compound  functional  remark  edge-diffusion jump rate per path along the base of the step at 25 °C [s⁻¹]  edge-diffusion jump rate per path along the base of the step at 100 °C [s⁻¹]  edge-diffusion jump rate per path along the base of the step at 250 °C [s⁻¹]  edge-diffusion jump rate per path along the base of the step at 400 °C [s⁻¹]
single Zn adatom at a close-packed step of Au(100)  transition-state theory on RPBE with r²SCAN+rVV10's prefactor  the same calculation in r2SCAN+rVV10 missed its lab check on barriers  700000  1.6e+07  6e+08  4.4e+09
single Ni adatom at a close-packed step of Ag(100)  transition-state theory on r²SCAN+rVV10  this method missed its lab check on barriers; the adatom is metastable, as it's lower once it enters or rearranges the surface; functionals disagree on its spin  94000  3.2e+06  1.9e+08  1.7e+09